{"formula": "CuAu-ordered In0.5Ga0.5Sb", "xc": "LDA", "theoretical band gap [eV]": 0.00, "experiment": "In0.5Ga0.5Sb (alloy, F-43m): band gap 0.34 eV"}
{"formula": "YAlO3", "sg": "R-3c", "xc": "HSE06@PBE", "theoretical band gap [eV]": 7.04}
{"formula": "Pd5Ge2 (palladium germanide)", "sg": "R-3m", "xc": "PBEsol", "theoretical band gap [eV]": 0.00}
{"formula": "spinel Zr3N4", "xc": "LDA", "theoretical band gap [eV]": 0.50, "experiment": "Zr3N4 (phase not stated): band gap 2.2 eV (approximate value)"}
{"formula": "Sn3Ge5", "sg": "Pm", "xc": "LDA", "theoretical band gap [eV]": 0.00}
{"formula": "CdZnGa4O8 (cadmium zinc gallium oxide)", "sg": "F-43m", "xc": "HSE06@PBE", "theoretical band gap [eV]": 3.60}
{"formula": "InGaAlP3 (indium gallium aluminum phosphide)", "sg": "P3m1", "xc": "AM05", "theoretical band gap [eV]": 1.12}
{"formula": "Mo2SSe2Te", "sg": "P3m1", "xc": "HSE06@PBE", "theoretical band gap [eV]": 0.81}
{"formula": "Na2TaBiO6", "sg": "Fm-3m", "case": "at 12 GPa", "xc": "HSEsol", "theoretical band gap [eV]": 3.28}
{"formula": "InGaAl2O6 (indium gallium aluminum oxide)", "sg": "Cm", "case": "+3% biaxial strain in the (010) plane", "xc": "PBE0@PBE", "theoretical band gap [eV]": 4.84}
{"formula": "Ga6Te3Se2S", "case": "sheet, +3% biaxial strain in its plane", "xc": "HSE06@PBE", "theoretical band gap [eV]": 1.80}
{"formula": "TiRu3O8", "sg": "Immm", "xc": "r2SCAN", "theoretical band gap [eV]": 0.00}
{"formula": "cubic SrTiO3", "case": "+2.25% shear strain between [110] and [001]", "xc": "GW (G0W0@LDA)", "theoretical band gap [eV]": 3.32, "experiment": "unstrained SrTiO3 (perovskite, Pm-3m): band gap 3.3 eV"}
{"formula": "CsCdClI2", "sg": "Pmmm", "case": "+1% biaxial strain in the (010) plane, other dimensions held", "xc": "HSE06@PBE", "theoretical band gap [eV]": 2.51}
{"formula": "2H-WTe2", "xc": "HSE06@PBE", "theoretical band gap [eV]": 1.16, "experiment": "WTe2 (1T'): band gap 0.06 eV (monolayer, film, epitaxial, approximate, spin-orbit gap, STS and ARPES)"}
{"formula": "wurtzite CdS", "sg": "P6_3mc", "case": "+3% uniaxial strain along [11-20]", "xc": "PBE0@PBE", "theoretical band gap [eV]": 2.78, "experiment": "unstrained CdS (greenockite, P63mc): band gap 2.4 eV"}